compound, case, method, remark, reverse barrier from the adsorbed products [eV]
"α-quartz SiO₂ (10-10) slab, vicinal silanol coverage 7.6 nm⁻²", "etch step (*O)3Si(OH) + HF(g) + NH3(g) → (*O)3SiF + H2O(g) + NH3(g) (HF replacing OH, with NH3 as the proton's relay), 1.31 nm² slab model", RPBE//r2SCAN+rVV10, r2SCAN+rVV10 missed its lab check on barriers; a higher saddle may lie on the way; the saddle covers only a later part of the step; the saddle covers only part of the step, 1.20